First-principles data

We ran r2SCAN on La2MgZnSe5 [#36] and found that its single-crystal elastic constant C11 is 128 GPa, its single-crystal elastic constant C12 is 41.2 GPa, its single-crystal elastic constant C13 is 43.2 GPa, its single-crystal elastic constant C22 is 103 GPa, its single-crystal elastic constant C23 is 43.9 GPa and its single-crystal elastic constant C33 is 101 GPa.